Within N12, a (11$\bar{2}$0)-oriented surface of TlGeSbBr$_6$ in No. 149 (3.6 Å slab) is found to have an ionization energy of 6.13 eV.

A (010)-oriented surface of RbInP in No. 12 (4.2 Å slab) was studied in GGA-PBEsol, where its ionization energy equals 2.08 eV.